DFT results

Pt₅AlSn in #123, neutral Pt self-interstitial (Ptᵢ), supercell size: 28 atoms
functional: hybrid DFT (HSE06)
density of states within about 0.4 eV of the Fermi level: 0.336 states/eV per atom

MgAuSb in #119, substitutional Te on the Sb site (Te_Sb), 1-in-8 doping, with -2% equibiaxial strain parallel to (001)
functional: TASK
density of states within about 0.4 eV of the Fermi level: 0.150 states/eV per atom

Mo₂Sb₃ in #12, substitutional Cd on the Sb site (Cd_Sb) (site 3 of 3), sublattice concentration 1/18
functional: r2SCAN+rVV10
remark: doubtful: it includes the strain energy of another functional's geometry
substitution energy: 0.94 eV

BaSrSb2O7 in Amm2
functional: rMS-RPBEl
remark: doubtful: it includes the strain energy of another functional's geometry
formation energy: -1.84 eV/atom

TiTaMoIr, (110) film, about 9 Å thick, with Rh for the outermost Ir
functional: DFT (PBEsol)
mean distance to the nearest neighbour: 2.630 Å
height between the outermost atoms: 6.557 Å
distance from a replaced site to the nearest atom of the rest of the film: 2.597 Å

Fe₅S₄ in #87
functional: DFT (PBEsol)
density: 6.231 g/cm³
mean distance to the nearest neighbour: 2.134 Å
lattice constant a: 8.068 Å
lattice constant c: 3.337 Å
mean distance from Fe to its 7 nearest neighbours: 2.358 Å

Au₂Cu₃ (110) in #71, 8.6 Å thick film
functional: hybrid DFT (HSE06)
density of states within about 0.2 eV of the Fermi level: 0.271 states/eV per atom

TaVGa in #74
functional: DFT (r2SCAN)
bulk modulus: 193 GPa

ordered IrBiTe₀.₂₅S₀.₇₅ in #146
functional: DFT (PBEsol)
hole mass (harmonic mean over directions): 0.330 m_e
energy of mixing from IrBiTe and IrBiS in the P213 structure: 46.83 meV/atom

Sn3Ge7C2 in Cm, Si substituting for Sn (site 1 of 3), 1 in 9
functional: r2SCAN+SOC
density of states within about 0.4 eV of the Fermi level: 0.130 states/eV per atom

Tl2ZrCl4Br2 in C2/m
functional: PET-OMat-S (machine-learned potential)
volume: 33.8 Å³/atom

ScCd₃InO₆ in #160, substitutional Na on the Cd site (Na_Cd) (site 2 of 3), sublattice concentration 1/12
functional: hybrid DFT (HSE06)
remark: doubtful: a missing or small moment may come from starting with too little spin, or none
substitution energy: 1.64 eV